## orthorhombic MoBr2F2 (Cmce)
r2SCAN+U+rVV10 results
maximum altermagnetic spin splitting: 0.28 eV
mean altermagnetic band splitting: 0.102 eV
altermagnetic (AM) stabilisation energy ΔE = min(E_non-AM) − min(EAM): 0.4 meV per magnetic atom